Calculated properties

thortveitite (Sc2Si2O7) (C2/m), Al substituting for Si, 1 in 6; SevenNet-0+D3(BJ) (machine-learned potential); ΔE_sub 1.79 eV
ZrGe₃Si₂N₈ (Imm2), Bi_Ge (6-fold site), 1 of 6 replaced; PET-OMat-S (machine-learned potential); ΔE_sub 3.87 eV